DFT results

HSE06 predicts that NiPdSi (#189) (remark: doubtful) has an E_Hill of 127.0 GPa.